Computed values

[HSE06] SnTaNbO₆ in Cm, (001) plane strained biaxially by -1% (remark: doubtful: two programs disagree under PBEsol): longest Sn bond length in the first coordination shell = 3.064 Å
[r2SCAN] eta-AuSn4 in Ccce: longest Sn bond length in the first coordination shell = 3.068 Å
[HSE06] SnSi₇ in Cm, (001) plane strained biaxially by -0.8%: longest Sn bond length in the first coordination shell = 2.564 Å, relative change in the (001) interplanar spacing = 0.503 %
[HSE06] orthorhombic WSnO₄: longest Sn bond length in the first coordination shell = 2.380 Å
[r2SCAN] herzenbergite (SnS), at a pressure of 3 GPa: longest Sn bond length in the first coordination shell = 2.638 Å, ΔV/V_0 = -8.655 %
[r2SCAN] Sn₃Pb₂Si₃ in Amm2, at a pressure of 2 GPa: longest Sn bond length in the first coordination shell = 2.876 Å, ΔV/V_0 = -3.744 %
[r2SCAN] Cu₂ZnSnS₃Se in P1: longest Sn bond length in the first coordination shell = 2.546 Å
[r2SCAN] epsilon-Cu3Sn in Pmmn, -3.6% biaxial strain in the (010) plane: longest Sn bond length in the first coordination shell = 2.879 Å, relative change in the (010) interplanar spacing = 4.933 %
[r2SCAN] Ag₂HgSnS₃Se in Cm, +2% uniaxial deformation along [010]: longest Sn bond length in the first coordination shell = 2.553 Å, ⟨ε_⊥⟩ = -0.698 %
[r2SCAN] Cu₁₀InSn in C2/m, (010) plane strained biaxially by -2.4%: longest Sn bond length in the first coordination shell = 2.738 Å, relative change in the (010) interplanar spacing = 2.976 %
[r2SCAN] NaAlSnTeSe₃ in P1, at a pressure of 6 GPa: longest Sn bond length in the first coordination shell = 2.692 Å, ΔV/V_0 = -19.80 %
[rVV10] TiSnSe₄ in C2/m, (100) plane strained biaxially by -1.2%: longest Sn bond length in the first coordination shell = 2.796 Å, relative change in the (100) interplanar spacing = 1.868 %
[r2SCAN+D3(BJ)] IrSnSe₄ in C2/m, (100) plane strained biaxially by -1.6%: longest Sn bond length in the first coordination shell = 2.703 Å, relative change in the (100) interplanar spacing = 1.271 %
[r2SCAN] Ag10InSn in C2/m, -1.5% biaxial strain in the (001) plane: longest Sn bond length in the first coordination shell = 2.970 Å, relative change in the (001) interplanar spacing = 2.476 %
[r2SCAN] Sn₃Ge₂ in Imm2, at a pressure of 0.5 GPa: longest Sn bond length in the first coordination shell = 2.790 Å, ΔV/V_0 = -0.951 %
[r2SCAN] SnSi₄Ge₂C in Cm, (001) plane strained biaxially by -3%: longest Sn bond length in the first coordination shell = 2.620 Å, relative change in the (001) interplanar spacing = 2.599 %
[r2SCAN] Rh₂Sn₃Pb in Fmm2, at a pressure of 3 GPa: longest Sn bond length in the first coordination shell = 3.589 Å, ΔV/V_0 = -2.460 %
[HSE06] HfSn₂PtS₈ in C2/m, (100) plane strained biaxially by -1.5%: longest Sn bond length in the first coordination shell = 2.569 Å, relative change in the (100) interplanar spacing = 1.194 %
[r2SCAN] CdSnZn₂Te₄ in C2/m, (010) plane strained biaxially by +3%: longest Sn bond length in the first coordination shell = 3.136 Å, relative change in the (010) interplanar spacing = -2.306 %
[r2SCAN] K2Li2SnTe4 in Fmm2, +2.4% biaxial strain in the (001) plane: longest Sn bond length in the first coordination shell = 2.789 Å, relative change in the (001) interplanar spacing = -0.734 %
[r2SCAN+rVV10] SnTe in Pnma, at 3 GPa: longest Sn bond length in the first coordination shell = 2.981 Å, ΔV/V_0 = -9.011 %
[r2SCAN] Ag5Sn in C2, -2% biaxial strain in the (100) plane: longest Sn bond length in the first coordination shell = 3.007 Å, relative change in the (100) interplanar spacing = 2.672 %
[HSE06] Cu₄SnSiS₆ in Cm, (001) plane strained biaxially by -3.6%: longest Sn bond length in the first coordination shell = 2.512 Å, relative change in the (001) interplanar spacing = 2.383 %
[r2SCAN] Sn₂SiGe₅ in Cm, (001) plane strained biaxially by +2%: longest Sn bond length in the first coordination shell = 2.674 Å, relative change in the (001) interplanar spacing = -1.164 %